Simulation summary

* orthorhombic Cd2S2Se3Zn3 (Imm2, #44): DFT (PBEsol) S-wave velocity of the polycrystalline material 2.107 km/s, elastic-constant Debye temperature T_D 247.1 K
* Ge4Sn4Se3STe4 (Pm): PET-OMAD-S (machine-learned potential) S-wave velocity of the polycrystalline material 1.801 km/s, elastic-constant Debye temperature T_D 201.9 K